| crystal | symmetry | system | theory | electron band mass [m_0] |
|---|---|---|---|---|
| orthorhombic B₂AsP | Pmc2₁ | - | r²SCAN | 0.29 |
| rhombohedral ScSbIn₂O₆ | R3 | superlattice with 1/1 periodicity | OFR2 | 4.18 |
| monoclinic AgAlGaS₃Br | Cm | superlattice with 1/1 periodicity | AM05 | 0.24 |
| tetragonal RbAgC₂ | P4₂/mmc | - | HSE | 0.45 |